DFT results

Q: What does r2SCAN+rVV10 give for the etch step (*Ge)(*Si)Si(OH)2 + H2O(g) + H2O(g) → (*Si)Si(OH)3 + *GeH + H2O(g) (H2O breaking the Si-Ge back bond, with a second H2O as the proton's relay; once the site has reacted with 1 H2O) on hydrogen-passivated Si$_{0.5}$Ge$_{0.5}$(100)-2×1 surface with a single H bonded to every dimer atom (the Si whose 2.40 Å bond is severed, initially bonded to O (1.64, 1.65 Å), Si (2.36 Å) and Ge (2.40 Å), simulation cell of 1.22 nm²) (remark: one random arrangement of the alloy; so low a frequency is only rough)?
A: The lower limit of the transition-state imaginary vibrational frequency is 77 cm-1.

Task: estimate the r2SCAN+rVV10 result for the etch step (*CH2)(*O)2SiF + H(g) → (*CH2)(*O)SiHF + *O• (H• breaking the Si-O back bond, from the Si side; CH2 in place of one of the site's O neighbours) on α-cristobalite SiO$_2$(101) surface with 4.9 single silanols/nm² (A$_{cell}$ = 1.63 nm²) (remark: the saddle may be that of another motion; so low a frequency is only rough).
Answer: lower limit of the transition-state imaginary vibrational frequency 195 cm-1